DFT results

| crystal | symmetry | functional | calculated band gap [eV] |
|---|---|---|---|
| Mn2Fe4PtNi5 | Pmm2 | PBEsol | 0.00 |